Simulation summary

[rev-vdW-DF2] Ir(100) with adsorbed CH2CH(CH2)O: nearest surface Ir distance from adsorbate C = 2.11 angstrom, nearest surface Ir distance from adsorbate O = 2.11 angstrom, max. C-H bond length (adsorbate) = 1.11 angstrom, adsorbate C–C bond length = 1.51 angstrom, C-O bond length of the adsorbed species = 1.47 angstrom